Relaxed structures from a DFT study of an O vacancy near the interface of amorphous SiO2 on β-Ga2O3(-201)

They can include metastable forms and reference structures, such as a clean host or a free molecule. Learned potentials proposed many of the starting structures, and made any amorphous part.

A periodic cell (Ga60O155Si33, charge -1, net moment 1 μB), relaxed in HSE06:
248
Lattice="10.5862 0 0 0.3246 10.5813 0 0 0 27.0751" pbc="T T T"
Ga 4.146 6.863 0.334
Ga 7.992 0.573 0.399
Ga 10.293 2.871 0.657
Ga 1.794 4.76 0.679
O 9.795 1.092 0.831
O 3.545 5.178 0.819
O 9.011 6.498 1.034
O 5.832 7.224 0.969
O 8.033 9.406 0.958
O 1.461 3.021 1.091
O 2.083 0.326 1.216
O 10.774 8.873 1.272
O 6.956 1.647 1.426
O 3.052 8.012 1.396
O 4.14 2.388 1.494
O 6.318 4.496 1.483
O 5.125 10.143 1.517
O 9.101 3.84 1.577
Ga 6.38 8.865 1.558
O 0.873 5.966 1.685
Ga 4.582 4.102 2.214
Ga 0.165 0.073 2.281
Ga 7.461 3.247 2.311
Ga 9.028 8.463 2.317
Ga 5.332 1.208 2.357
Ga 2.495 2.104 2.407
Ga 6.61 6.131 2.363
Ga 1.497 7.545 2.426
Ga 3.56 9.612 2.447
Ga 9.719 5.452 2.523
O 7.269 7.943 3.012
O 0.795 1.539 3.286
O 1.731 9.319 3.329
O 9.552 10.056 3.28
O 2.99 3.699 3.38
O 7.986 5.272 3.448
O 5.095 5.678 3.404
O 10.084 7.276 3.406
O 3.481 0.759 3.478
O 5.798 2.862 3.465
O 6.359 0.018 3.629
O 8.535 2.264 3.659
O 0.155 4.377 3.729
O 4.624 8.564 3.679
O 2.351 6.55 3.791
Ga 8.008 0.587 4.151
Ga 10.232 2.68 4.189
Ga 1.865 4.833 4.226
Ga 4.082 6.913 4.25
Ga 6.196 9.065 4.639
Ga 1.563 9.414 5.213
Ga 3.432 0.925 5.316
Ga 5.61 3.077 5.262
Ga 7.802 5.202 5.283
Ga 9.972 7.305 5.269
O 3.256 9.808 5.84
O 5.131 1.38 5.866
O 7.293 3.543 5.872
O 9.481 5.647 5.883
O 1.054 7.768 5.854
O 0.091 0.036 6.004
O 7.896 0.721 6.046
O 6.596 6.368 6.033
O 8.791 8.503 6.004
O 2.285 2.126 6.094
O 10.113 2.811 6.064
O 4.448 4.232 6.087
O 1.694 4.909 6.094
O 3.856 7.033 6.108
Ga 7.211 7.925 7.009
Ga 9.417 10.05 6.998
Ga 0.715 1.559 7.078
Ga 8.341 2.474 7.064
Ga 2.903 3.662 7.12
Ga 10.521 4.544 7.103
Ga 5.056 5.78 7.076
Ga 2.075 6.644 7.077
Ga 6.129 0.475 7.193
Ga 4.135 8.78 7.188
O 5.45 7.614 8.035
O 7.544 9.678 8.013
O 4.86 10.356 8.044
O 9.512 1.213 8.067
O 3.281 5.415 8.114
O 0.531 6.085 8.121
O 2.637 8.179 8.144
O 6.808 1.924 8.207
O 1.116 3.31 8.153
O 8.962 3.967 8.157
O 1.721 0.472 8.313
O 6.091 4.751 8.332
O 8.232 6.839 8.268
O 10.389 8.966 8.252
O 3.946 2.603 8.374
Ga 9.924 7.284 8.812
Ga 7.783 5.167 8.897
Ga 1.477 9.404 8.873
Ga 3.386 0.944 8.97
Ga 5.6 3.103 8.992
Ga 9.325 1.362 9.915
Ga 5.272 7.677 9.925
Ga 7.415 9.82 9.918
Ga 0.94 3.424 10.032
Ga 3.117 5.527 9.968
O 6.987 8.095 10.382
O 9.132 10.256 10.381
O 4.811 5.986 10.46
O 0.403 1.765 10.579
O 2.624 3.88 10.612
O 9.811 7.311 10.674
O 4.181 8.921 10.657
O 1.3 9.418 10.703
O 5.967 0.365 10.804
O 3.146 1.143 10.781
O 5.607 3.255 10.844
O 7.656 5.213 10.781
O 2.03 6.768 10.782
O 10.354 4.576 10.947
O 8.297 2.294 11.285
Ga 7.965 7.043 11.599
Ga 10.197 9.179 11.598
Ga 0.484 6.189 11.682
Ga 2.696 8.375 11.725
Ga 5.728 4.94 11.806
Ga 1.473 0.702 11.902
Ga 4.655 10.458 11.94
Ga 6.412 1.838 11.972
Ga 3.535 2.803 12.009
Ga 8.761 4.146 11.989
O 8.623 8.654 12.449
O 10.361 0.168 12.639
O 6.351 6.493 12.626
O 2.933 10.005 12.672
O 4.75 1.587 12.777
O 4.186 4.429 12.838
O 0.663 7.859 12.837
Ga 9.108 1.417 12.912
O 1.921 2.309 12.929
O 1.399 5.167 13.026
O 8.939 5.959 12.957
O 3.634 7.299 13.014
O 6.955 3.705 13.194
O 5.682 9.381 13.176
O 7.47 0.749 13.357
O 9.674 3.106 13.359
Ga 7.46 9.52 13.528
Ga 3.076 5.691 13.562
Ga 0.83 3.541 13.732
Ga 5.367 7.65 13.716
Si 8.383 6.584 14.421
Si 0.526 7.883 14.463
O 7.364 7.862 14.53
Si 6.964 3.881 14.838
O 0.835 9.383 14.954
O 1.635 6.869 15.07
O 9.748 7.229 15.053
O 7.767 5.269 15.181
O 4.819 7.268 15.412
O 7.629 2.565 15.542
O 5.478 3.979 15.524
O 0.746 4.185 15.454
O 9.235 0.401 15.654
O 3.129 5.173 15.678
Si 1.491 5.5 15.948
Si 0.466 10.444 16.102
O 1.13 1.144 16.31
Si 8.078 1.283 16.403
Si 4.159 4.11 16.422
O 3.215 2.804 16.456
Si 4.843 8.05 16.773
O 6.831 0.374 16.914
O 3.896 9.389 16.855
O 6.365 8.502 17.169
Si 2.094 2.012 17.308
O 0.923 5.937 17.373
O 0.503 9.557 17.441
O 8.868 1.738 17.728
O 4.474 4.588 17.946
O 4.24 7.159 18.007
Si 6.729 9.816 18.019
O 2.994 1.062 18.229
O 8.05 4.154 18.195
O 1.266 2.946 18.346
Si 3.791 10.123 18.304
O 9.123 6.428 18.71
Si 4.854 5.921 18.821
O 6.454 6.147 18.833
Si 10.743 6.277 18.752
O 5.342 10.152 18.844
Si 8.408 2.742 18.88
Si 0.983 9.209 18.939
O 7.97 9.551 19.036
Si 7.877 5.476 19.111
O 2.569 9.446 19.151
O 0.734 7.663 19.294
O 7.046 2.208 19.585
Si 0.589 3.458 19.734
O 0.521 5.069 19.741
O 10.54 10.1 19.833
O 9.679 2.856 19.864
O 4.289 5.897 20.336
Si 8.995 9.809 20.272
O 7.881 4.981 20.648
O 8.118 0.472 21.117
Si 6.943 1.559 21.076
O 1.36 3.078 21.075
O 5.508 0.864 21.322
O 9.091 8.571 21.309
O 3.328 10.27 21.716
Si 4.386 5.584 21.941
Si 7.293 4.356 22.026
O 3.53 2.299 22.096
O 7.325 2.74 22.101
Si 4.126 0.821 22.163
O 5.726 4.712 22.16
Si 2.33 3.333 22.333
O 3.027 4.789 22.343
O 0.885 8.796 22.516
Si 9.827 8.664 22.76
Si 2.167 9.777 22.805
O 4.522 6.862 22.922
O 8.265 4.927 23.165
O 1.199 0.593 23.26
O 9.336 7.342 23.549
O 9.29 10.005 23.503
O 4.484 0.565 23.713
O 1.495 3.079 23.72
O 3.053 9.188 24.01
Si 8.287 6.228 24.126
O 6.755 6.664 24.242
Si 0.951 1.699 24.39
Si 5.244 7.203 24.37
O 5.542 8.796 24.54
Si 4.393 9.894 24.632
O 9.965 1.571 24.751
Si 9.014 0.228 24.909
O 8.752 5.791 25.585
O 4.331 6.735 25.594
O 7.704 0.729 25.669
O 1.723 1.393 25.787
O 9.913 9.66 25.911
O 4.09 10.414 26.127
O 0.257 7.214 26.297
O 1.791 9.368 26.323
Si 2.274 0.139 26.675
O 0.156 4.617 26.695
Si 0.371 8.76 26.705
Si 9.821 6.016 26.757

A periodic cell (Ga120O311Si66, charge +2), relaxed in HSE06:
497
Lattice="10.9108 10.5813 0 -10.2616 10.5813 0 0 0 27.0751" pbc="T T T"
Ga 6.181 8.873 0.164
Ga -6.501 6.844 0.299
Ga 8.293 11.177 0.336
Ga 4.014 6.764 0.352
Ga -2.29 11.188 0.373
Ga -0.362 2.882 0.643
Ga 0.001 13.476 0.645
Ga 1.711 4.732 0.715
O 7.863 9.371 0.685
Ga 2.086 15.34 0.679
O -0.854 1.103 0.812
O 5.746 7.23 0.806
O -0.497 11.701 0.848
O 3.833 15.745 0.838
O 3.461 5.116 0.875
O -4.785 7.176 0.921
O -2.557 9.411 0.907
O -1.278 17.139 1.013
O 1.383 3 1.121
O -1.611 6.56 1.073
O -8.191 10.907 1.2
O 2.391 10.928 1.24
O 1.732 13.628 1.167
O 0.428 19.486 1.2
Ga -4.226 8.84 1.322
O 0.169 8.918 1.276
O -7.588 7.994 1.378
O 2.956 7.984 1.367
O 7.233 12.218 1.378
O -3.325 12.25 1.415
O -3.993 15.082 1.434
O -4.304 4.47 1.476
O 5.239 9.91 1.487
O -5.464 10.111 1.525
O 4.417 12.95 1.471
O -6.162 12.96 1.492
O -1.201 14.464 1.538
O -1.535 3.85 1.598
O 1.132 16.564 1.64
O 0.811 5.956 1.723
Ga -1.295 18.937 2.084
Ga -5.715 14.663 2.238
Ga 4.865 14.682 2.207
Ga -4.025 6.106 2.34
Ga -1.579 8.455 2.273
Ga -10.196 10.627 2.271
Ga 0.408 10.672 2.306
Ga -4.95 11.799 2.316
Ga 5.63 11.841 2.336
Ga 7.75 13.802 2.301
Ga -2.826 13.861 2.311
Ga -3.67 16.708 2.26
Ga -7.095 9.612 2.39
Ga 3.421 9.592 2.381
Ga -7.814 12.652 2.399
Ga 2.781 12.68 2.432
Ga 1.769 18.111 2.436
Ga 1.422 7.526 2.479
Ga -0.572 16.029 2.537
Ga -0.916 5.452 2.554
O 7.336 7.788 2.892
O -3.408 8.011 2.98
Ga 6.103 9.078 3.042
O 9.371 10.002 3.125
O 0.723 1.491 3.284
O 5.069 5.749 3.327
O -8.945 9.303 3.305
O 1.675 9.311 3.343
O -1.103 10.051 3.274
O 1.102 12.091 3.329
O 2.95 3.667 3.395
O -0.544 7.3 3.424
O 3.823 11.291 3.425
O 3.311 14.247 3.409
O -2.323 15.802 3.424
O 5.382 16.258 3.386
O -0.219 17.85 3.372
O -2.647 5.333 3.459
O -6.824 11.314 3.457
O -4.493 13.489 3.454
O 6.089 13.452 3.454
O -3.929 10.699 3.635
O 6.594 10.697 3.638
O -1.733 12.856 3.64
O -2.098 2.218 3.652
O 0.109 4.357 3.744
O -6.081 8.541 3.661
O 4.487 8.589 3.679
O 0.463 14.945 3.718
O 2.328 6.53 3.807
O 2.631 17.093 3.77
Ga -0.403 2.657 4.183
Ga 1.826 4.81 4.231
Ga -4.43 9.061 4.249
Ga 8.291 11.118 4.156
Ga -2.263 11.198 4.168
Ga -0.048 13.261 4.202
Ga 2.167 15.383 4.236
Ga -6.562 6.877 4.252
Ga 4.057 6.908 4.272
Ga -9.063 9.402 5.208
Ga 1.53 9.41 5.238
Ga -0.361 17.899 5.233
Ga -2.829 5.231 5.303
Ga -0.671 7.324 5.297
Ga -6.871 11.506 5.297
Ga 3.765 11.466 5.29
Ga -4.679 13.653 5.267
Ga 5.914 13.656 5.261
Ga -2.507 15.801 5.266
O -7.397 9.827 5.831
O 3.239 9.785 5.838
O 1.314 18.338 5.828
O -3.309 3.544 5.855
O -1.135 5.646 5.884
O 1.017 7.759 5.857
O 5.452 11.947 5.855
O -5.189 11.985 5.863
O -2.997 14.14 5.867
O -0.825 16.234 5.875
O 0.021 0.023 5.978
O -4.024 6.411 6.025
O 6.583 6.441 6.04
O -1.879 8.511 5.997
O 8.674 8.482 6.011
O 0.378 10.604 6.023
O -2.382 11.302 6.043
O 8.166 11.268 6.044
O -0.514 2.795 6.061
O 1.666 4.906 6.097
O -6.76 7.013 6.093
O 3.846 7.058 6.12
O -4.593 9.163 6.072
O -8.022 12.715 6.075
O 2.611 12.672 6.08
O -0.166 13.382 6.067
O -5.836 14.843 6.068
O 4.76 14.811 6.087
O 1.998 15.469 6.09
Ga -1.225 10.041 7.036
Ga 9.379 10.029 6.999
Ga 0.682 1.551 7.067
Ga -2.263 2.483 7.06
Ga 2.877 3.658 7.11
Ga -0.096 4.54 7.106
Ga -5.553 5.79 7.097
Ga 5.035 5.782 7.084
Ga 2.033 6.628 7.083
Ga -3.413 7.927 7.099
Ga -6.378 8.799 7.115
Ga -4.197 10.944 7.128
Ga 1.02 12.13 7.078
Ga -1.976 13.028 7.07
Ga 3.213 14.229 7.113
Ga 0.237 15.111 7.088
Ga 2.396 17.235 7.061
Ga 7.303 7.794 7.188
Ga 4.052 8.771 7.234
Ga 6.433 11.107 7.227
O 5.458 7.644 8.019
O 7.477 9.641 7.985
O 4.835 10.351 7.998
O -1.123 1.202 8.064
O 1.082 3.31 8.146
O 3.267 5.425 8.108
O 0.504 6.072 8.124
O -5.168 7.553 8.086
O -7.941 8.196 8.079
O -3.002 9.686 8.074
O -5.77 10.363 8.095
O -0.775 11.792 8.086
O 1.432 13.871 8.145
O 3.593 15.979 8.111
O 0.868 16.636 8.105
O -1.648 3.958 8.157
O 2.584 8.159 8.164
O -0.216 8.943 8.243
O -3.513 12.47 8.15
O 7.123 12.522 8.218
O -1.309 14.505 8.155
O 0.115 19.514 8.225
O -4.495 4.734 8.314
O -2.357 6.815 8.281
O 2.033 11.028 8.297
O -8.587 11.062 8.3
O -4.167 15.318 8.312
O -1.966 17.332 8.345
O -6.358 13.198 8.366
O 4.27 13.16 8.354
Ga -0.675 7.271 8.837
Ga -9.102 9.388 8.839
Ga -2.82 5.155 8.914
Ga 1.435 9.403 8.889
Ga -2.479 15.667 8.938
Ga -0.274 17.833 8.852
Ga -6.914 11.531 8.963
Ga 3.686 11.518 8.962
Ga -4.685 13.655 8.961
Ga 5.898 13.697 9.001
Ga -1.257 1.327 9.921
Ga 5.266 7.662 9.944
Ga 7.407 9.793 9.927
Ga -0.924 11.915 9.938
Ga 0.933 3.423 10.031
Ga 3.109 5.523 9.973
Ga -5.326 7.662 9.955
Ga -3.167 9.813 9.952
Ga 1.274 13.996 10.032
Ga 3.444 16.101 9.97
O 6.997 8.058 10.342
O 9.131 10.217 10.33
O 4.816 5.963 10.426
O -3.602 8.082 10.388
O -1.442 10.24 10.396
O -5.773 5.958 10.464
O 0.396 1.762 10.55
O 2.617 3.873 10.594
O 4.167 8.912 10.629
O 0.742 12.335 10.556
O 2.961 14.443 10.591
O -0.777 7.303 10.685
O -6.412 8.906 10.676
O 1.292 9.417 10.708
O -0.433 17.873 10.688
O 1.62 19.981 10.668
O -2.932 5.199 10.782
O 2.014 6.763 10.765
O -4.293 10.944 10.813
O 6.285 10.942 10.762
O -7.137 11.723 10.771
O 3.469 11.707 10.765
O -4.634 13.827 10.813
O 5.938 13.828 10.839
O -2.596 15.763 10.793
O 2.344 17.338 10.761
O -0.241 4.571 10.93
O 0.097 15.146 10.931
O -1.947 12.864 11.272
O 8.628 12.853 11.256
Ga -2.627 7.041 11.613
Ga -0.385 9.171 11.624
Ga -2.295 17.608 11.603
Ga -0.054 19.74 11.585
Ga 0.479 6.178 11.696
Ga -7.899 8.359 11.736
Ga 2.688 8.358 11.728
Ga 0.821 16.751 11.706
Ga -4.541 15.499 11.803
Ga 6.05 15.511 11.824
Ga -5.936 10.448 11.943
Ga 4.649 10.45 11.932
Ga -8.79 11.278 11.887
Ga 1.799 11.276 11.905
Ga -1.831 4.139 11.991
Ga -3.851 12.416 11.969
Ga 6.745 12.405 11.951
Ga -6.745 13.382 12.014
Ga 3.861 13.383 12.015
Ga -1.493 14.71 12.003
O 8.613 8.657 12.408
O -1.966 8.656 12.45
O -4.234 6.487 12.628
O 6.347 6.485 12.589
O 10.677 10.744 12.595
O 0.105 10.755 12.639
O -7.666 10 12.661
O 2.936 9.994 12.66
O 4.175 4.427 12.819
O 0.681 7.861 12.832
O -5.52 12.171 12.758
O 5.083 12.157 12.751
O 4.509 14.997 12.835
O 1.007 18.44 12.831
O 1.902 2.304 12.909
O -1.628 5.958 12.942
Ga -1.153 11.989 12.949
Ga 9.438 11.989 12.928
O 2.246 12.884 12.911
O -1.304 16.534 12.944
O 1.413 5.15 13.007
O -6.947 7.279 13.011
O 3.647 7.276 12.983
O 1.745 15.727 13.016
O 5.692 9.361 13.13
O -4.904 9.376 13.173
O -3.294 14.274 13.184
O 7.309 14.28 13.165
O -0.905 3.097 13.336
O -2.797 11.326 13.341
O 7.794 11.317 13.321
O -0.572 13.679 13.351
Ga -3.13 9.516 13.538
Ga 7.463 9.508 13.516
Ga 3.077 5.691 13.601
Ga 3.412 16.263 13.605
Ga 0.833 3.54 13.738
Ga -5.219 7.647 13.728
Ga 5.373 7.637 13.705
Ga 1.17 14.113 13.745
Si -2.18 6.584 14.419
Si -1.856 17.161 14.418
O 7.371 7.849 14.493
O -3.206 7.857 14.523
Si 0.55 7.883 14.466
Si 0.875 18.475 14.466
Si -3.589 3.875 14.823
Si -3.282 14.455 14.841
O 1.19 19.975 14.94
O 1.658 6.847 15.041
O -0.816 7.228 15.042
O 0.858 9.376 14.957
O -0.503 17.831 15.036
O 1.965 17.439 15.066
O -2.785 5.26 15.159
O -2.471 15.844 15.162
O 0.756 4.186 15.447
O -5.748 7.274 15.422
O 4.819 7.258 15.393
O -2.611 13.141 15.535
O 7.991 13.139 15.511
O -4.763 14.577 15.523
O 5.832 14.568 15.482
O 1.085 14.766 15.451
O -0.991 11.006 15.624
O 9.612 11.004 15.633
O 3.475 15.752 15.639
O 3.145 5.168 15.673
Si 1.503 5.496 15.956
Si 1.834 16.076 15.959
Si -10.076 10.448 16.109
Si 0.497 10.46 16.095
O 1.177 1.143 16.328
O 1.499 11.734 16.261
Si 4.188 4.122 16.444
Si -2.141 11.872 16.415
Si 8.449 11.872 16.399
O 3.58 13.387 16.395
Si 4.519 14.692 16.393
O -7.011 13.397 16.468
Si 4.864 8.048 16.755
Si -5.705 8.055 16.79
O 3.908 9.379 16.836
O -6.649 9.394 16.87
O -3.374 10.953 16.933
O 7.204 10.953 16.887
O 6.392 8.506 17.106
O -4.178 8.502 17.174
Si -8.121 12.595 17.329
Si 2.47 12.593 17.262
O 0.928 5.957 17.363
O 1.292 16.498 17.392
O 0.866 20.119 17.431
O 0.53 9.604 17.451
O -1.674 1.755 17.718
O -1.321 12.335 17.717
O 4.827 15.17 17.912
O 4.502 4.616 17.964
O -6.307 7.156 18.017
O 4.292 7.173 18.013
Si -3.812 9.811 18.036
Si 6.764 9.805 17.978
O -2.454 4.178 18.206
O -7.208 11.656 18.244
O 3.379 11.652 18.18
O -2.124 14.74 18.221
Si -6.75 10.13 18.32
Si 3.827 10.127 18.281
O 1.649 13.535 18.297
O 1.316 2.96 18.358
O -1.438 6.466 18.738
Si -5.705 5.905 18.82
Si 4.908 5.946 18.841
Si 0.181 6.304 18.758
O 5.382 10.139 18.812
O -3.749 16.725 18.834
Si 0.559 16.836 18.796
O -1.061 16.995 18.773
Si -2.117 2.757 18.881
O -4.105 6.121 18.857
Si 1.017 9.243 18.947
O -5.199 10.146 18.86
Si -1.754 13.325 18.894
Si 1.347 19.784 18.938
O 8.005 9.515 18.987
Si -2.666 5.487 19.136
O -2.572 9.551 19.058
Si -2.327 16.057 19.136
O -7.984 9.465 19.159
O 2.605 9.487 19.158
O 0.78 7.689 19.281
O 1.134 18.234 19.307
O -3.115 12.794 19.6
O 7.413 12.817 19.564
Si 0.639 3.479 19.745
O 0.552 5.09 19.736
Si 1.029 14.009 19.722
O 0.96 15.623 19.775
O 0.294 20.667 19.815
O -0.848 2.848 19.874
O -0.011 10.122 19.858
O -0.475 13.424 19.876
Si 9.007 9.792 20.233
Si -1.555 9.812 20.298
O 4.619 16.435 20.329
O 4.361 5.976 20.376
O -2.648 4.984 20.674
O -2.357 15.568 20.677
Si 7.278 12.149 21.039
O 1.887 13.545 20.997
O 1.438 3.133 21.084
O 8.413 11.023 21.071
Si -3.279 12.162 21.088
O -2.141 11.032 21.166
O -1.415 8.553 21.312
O -4.751 11.534 21.296
O 5.807 11.506 21.271
O -1.158 19.146 21.291
O -7.261 10.377 21.714
O 3.359 10.214 21.822
Si 4.73 16.13 21.932
Si -3.261 4.34 22.032
Si 4.422 5.658 21.981
Si -2.964 14.963 22.047
O -2.913 13.35 22.122
O 7.678 13.302 22.09
Si 4.532 11.31 22.235
Si -6.105 11.471 22.175
O -6.687 12.959 22.222
O -4.521 15.347 22.22
O 6.085 15.284 22.154
Si 2.362 3.412 22.37
O 3.054 4.883 22.386
Si 2.697 13.84 22.361
O 3.406 15.284 22.351
O 3.868 12.745 22.461
O 1.22 19.439 22.501
O 0.938 8.752 22.636
Si -0.419 19.292 22.73
Si -0.73 8.62 22.781
Si -8.416 9.851 22.787
O -6.083 6.833 22.917
Si 2.233 9.703 22.924
O 4.602 6.938 23.012
O -2.32 4.891 23.213
O -2.053 15.593 23.209
O -9.078 11.228 23.278
O 9.284 10.063 23.447
O -1.309 9.952 23.507
O 1.641 11.073 23.502
O -1.246 7.306 23.563
O -0.916 17.994 23.574
O 1.483 3.153 23.737
O 5.127 10.817 23.676
O -5.689 11.12 23.695
O 1.703 13.653 23.659
O -7.529 9.236 23.983
Si -2.32 6.215 24.138
O 3.2 9.086 24.099
Si -1.964 16.891 24.148
O -3.853 6.649 24.24
Si 0.936 1.767 24.388
O 6.791 6.867 24.367
Si -5.372 7.172 24.365
Si 1.192 12.311 24.404
Si 5.218 7.127 24.524
O -5.078 8.758 24.61
Si -6.181 9.906 24.618
O -0.391 12.157 24.657
O -0.644 1.635 24.753
Si 4.42 9.909 24.777
Si 9.335 10.86 24.848
Si -1.296 10.798 24.877
O 5.46 8.74 25.325
O -1.877 5.845 25.63
O 4.242 6.52 25.612
O -6.299 6.679 25.578
O 7.994 11.307 25.607
O -1.513 16.414 25.601
O -2.603 11.288 25.653
O 9.922 9.701 25.844
O -8.571 12.023 25.798
O -0.672 9.706 25.922
O 1.844 12.133 25.903
O -6.5 10.463 26.106
O 4.006 10.713 26.11
O 0.256 7.248 26.34
O -8.786 9.393 26.305
O 1.789 9.455 26.319
O 0.589 17.817 26.275
Si -7.994 10.759 26.647
Si 0.695 19.375 26.638
O 0.095 4.643 26.727
Si 0.372 8.806 26.707
Si 2.491 10.864 26.681
O 0.471 15.202 26.68
Si -0.42 16.621 26.75
Si -0.798 6.066 26.782
